Computed values

Compound  Space group  Case  Method  Average electron effective mass [m_0]
C₂Br₃N  Cmc2₁, No. 36  3 GPa  r2SCAN  1.08
C12H14Cl4N4O2Pt  P-1  at 1.5 GPa  LDA  3.11